Calculated properties

| Formula | System | Method | Remark | Result |
|---|---|---|---|---|
| otherwise hydrogen-terminated Si(110) surface | reaction BCl3(g) → BCl2* + Cl* (dissociative adsorption) at two bonded surface atoms (bare Si and bare Si), surface cell area 1.25 nm² | HSE06-D3(BJ)//r2SCAN+rVV10 with a ωB97M-V cluster correction | r2SCAN+rVV10 missed its lab check on barriers; a barrierless path may exist | activation barrier (from the adsorbed state) 0.06 eV; transition-state energy (relative to the separated reactants) -0.40 eV; reverse barrier 2.02 eV; overall barrier (largest rise from any state to a later one) 0.06 eV |
| H-precovered Si(001)-(2×1), reaction site excepted, with one Ge atom as the nearest non-bonded top-layer neighbour of like type | reaction Cl* + H* → HCl(g) (recombinative desorption) at neighbouring atoms of two dimers in one row (Si-Cl and Si-H), surface cell area 2.36 nm² | HSE06-D3(BJ)//r2SCAN+rVV10 with a ωB97M-V cluster correction | r2SCAN+rVV10 missed its lab check on barriers; a lower path may exist; the saddle may be that of another motion | activation barrier 3.24 eV; reverse barrier (from the adsorbed products) 0.05 eV; overall barrier (largest rise from any state to a later one, desorption included) 3.24 eV |